DFT results

amorphous InGaZnO4 of low density (5.53 g/cm³), In atom (with a share of the trapped electrons; neighbours O at 2.17, 2.22, 2.23 and 2.27 Å; nearest metal Ga at 2.73 Å; 1.53 Å from the defect) at an O vacancy (charge 0; the missing O was bonded to 2 In and 1 Ga; nearest metals In at 1.5 Å, Ga at 1.7 Å, In at 2.5 Å, Zn at 3.2 Å and In at 3.5 Å) by HSE06 ΔSCF on r2SCAN geometries (remark: not checked against measurements; a learned potential made the glass) → In 3d core-level shift (CLS) from the mean In binding energy in the pristine film -0.25 eV